Simulation summary

Calculations on a neutral Al vacancy (site 2 of 3) in Pt4CuAl10 in I4/mmm (30-atom cell, from the pure elements) with GGA-PBE yield a formation energy of 2.36 eV.
Calculations on the neutral Pt vacancy (VPt) (next to 1 Ir, 2 Ni, 1 Pt and 6 Si) in Ir1 Ni5 Pt2 Si8 in #6 (32-atom cell, from the pure elements) with GGA-PBEsol yield a formation energy of 2.32 eV.
Calculations on a neutral Cu interstitial in zinc-blende AlP in F-43m (54-atom cell, P-rich) with r2SCAN meta-GGA (remark: doubtful) yield a formation energy of 1.88 eV.
Calculations on the neutral Al vacancy (VAl) in Al1 In1 O3 in #161 (40-atom cell, from the pure elements) with GGA-PBE (remark: doubtful: it includes the strain energy of another functional's geometry) yield a formation energy of 12.20 eV.